Task: estimate the PBEsol result for the solute element Si at the (111)-oriented free surface of cubic Al [Fm-3m] (unreconstructed, with the B step (close-packed, with a triangular microfacet), on the vicinal (332) surface with terraces 13.1 Å wide, one Si per 8.5 Å of step, with Si as an adatom on the terrace, in an hcp hollow) (remark: converged only to about 0.04 eV).
Answer: WF shift vs. the pristine surface 0.18 eV

Task: estimate the PBEsol result for the solute element Mg at the (111)-oriented free surface of cubic Cu [Fm-3m] (unreconstructed, with the B step (close-packed, with a triangular microfacet), on the vicinal (332) surface with terraces 11.7 Å wide, one Mg per 7.6 Å of step, with Mg attached to the step as an adatom) (remark: converged only to about 0.04 eV).
Answer: WF shift vs. the pristine surface -0.42 eV